HgCd2SeTe2 (No. 156) (+1.5% biaxial strain in the (0001) plane) was studied in PBEsol+D3(BJ) (remark: doubtful: the gap is so narrow that the bands may be crossed or inverted), where its theoretical minimum direct band gap equals 0.078 eV.
PbSi5N8 (No. 82) was studied in GGA-PBE, where its theoretical minimum direct band gap equals 2.209 eV.
Within GGA-PBEsol, InSc2Y3N6 (No. 8) (+2% biaxial strain in the (001) plane, other dimensions held) is found to have a theoretical minimum direct band gap of 0.599 eV.
Within r²SCAN, ordered Ge0.75Si0.25O2 (No. 10) is found to have a theoretical minimum direct band gap of 3.071 eV.
Within HSEsol, Ti2PbCaO5Se (No. 38) is found to have a theoretical minimum direct band gap of 2.092 eV.
HfSi3O8 (No. 42) was studied in rSCAN, where its theoretical minimum direct band gap equals 5.460 eV.
ScSbO3 (No. 148) was studied in GW (G0W0@PBE), where its theoretical minimum direct band gap equals 4.262 eV.
Within r²SCAN, Si2CGe (No. 122) (-1% biaxial strain in the (001) plane) is found to have a theoretical minimum direct band gap of 0.875 eV.
Within PBE0@PBE, Ge2N2O (No. 36) (-1.5% uniaxial strain along [001], other dimensions held) is found to have a theoretical minimum direct band gap of 5.290 eV.
Ge7Si (Amm2) was studied in GFN1-xTB (tight binding) (remark: doubtful: the gap is so narrow that the bands may be crossed or inverted), where its theoretical minimum direct band gap equals 0.070 eV.
Experiment gives InSe (R3m) a smallest direct gap of 1.35 eV (rhombohedral). γ-InSe was studied in HSEsol, where its theoretical minimum direct band gap equals 0.895 eV.
LiAuO (Fddd) (-2.25% uniaxial strain along [100], other dimensions held) was studied in r²SCAN, where its theoretical minimum direct band gap equals 0.944 eV.
AgLi2SbBr6 (No. 225) was studied in LAK, where its theoretical minimum direct band gap equals 2.388 eV.
Within r²SCAN+D3(BJ), a sheet of Sb2STe2 (-0.75% biaxial strain in its plane) is found to have a theoretical minimum direct band gap of 0.988 eV.
HfSiO4 (No. 65) was studied in HSE03, where its theoretical minimum direct band gap equals 3.196 eV.
ZrGeTe4 (No. 36) was studied in r²SCAN, where its theoretical minimum direct band gap equals 0.689 eV.